Computed values

compound; symmetry; theory; result
SrRhBi; P21/m; r²SCAN+rVV10; "mean Bader basin volume (Sr) 21.3 Å³; mean Bader basin volume (Rh) 24.3 Å³; mean Bader basin volume (Bi) 42.7 Å³"
RaReO4; I41/a; r²SCAN; "mean Bader basin volume (Ra) 27.7 Å³; mean Bader basin volume (Re) 13.5 Å³; mean Bader basin volume (O) 16.9 Å³"